First-principles data

r²SCAN gives Sr<sub>4</sub>MgO<sub>5</sub> (I4/mmm) a hole mass (harmonic mean over directions) of 1.084 m_e.
r2SCAN+D4 gives C<sub>4</sub>H<sub>6</sub>O<sub>2</sub> (P2<sub>1</sub>/c) (under 6 GPa) a hole mass (harmonic mean over directions) of 2.912 m_e.
HSE06 gives AlN (aluminium nitride) (F-43m) (remark: doubtful) a hole mass (harmonic mean over directions) of 0.653 m_e.
LDA predicts that MgZrTe<sub>2</sub> (P6<sub>3</sub>/mmc) (under 0.5 GPa) (remark: doubtful: the gap is so narrow that the bands may be inverted) has a hole mass (harmonic mean over directions) of 0.947 m_e.
AK13 predicts that Sn<sub>3</sub>Pb<sub>3</sub>Se<sub>2</sub>Te<sub>4</sub> (Cm) (remark: doubtful) has a hole mass (harmonic mean over directions) of 0.100 m_e.
PBEsol gives ordered Ga<sub>0.625</sub>Al<sub>0.375</sub>As (R3m) a hole mass (harmonic mean over directions) of 0.139 m_e.
PBEsol gives Zn<sub>2</sub>CdTe<sub>3</sub> (Cmc2<sub>1</sub>) a hole mass (harmonic mean over directions) of 0.204 m_e, a shear modulus (Hill average) of 19.69 GPa, a Young's modulus (Hill average) of 51.83 GPa, a Poisson's ratio (Hill average) of 0.316 and a longitudinal speed of sound in a polycrystal of 3.548 km/s.
r²SCAN predicts that Ga<sub>2</sub>AlB<sub>2</sub>N<sub>5</sub> (R3m) has a hole mass (harmonic mean over directions) of 0.697 m_e.